Calculated properties

CsAgHfTe3 in Cmcm, start: HSE06 | G0W0 from HSE06 | lowest direct HSE06+G0W0 bandgap: 0.63 eV | difference between the lowest direct and fundamental band gaps (E_dir − Eg) from G₀W₀ on top of HSE06: 0.00 eV
rock-salt NPm, start: HSE06 | G0W0 from HSE06 (remark: 4f levels left out) | lowest direct HSE06+G0W0 bandgap: 1.05 eV | difference between the lowest direct and fundamental band gaps (E_dir − Eg) from G₀W₀ on top of HSE06: 0.16 eV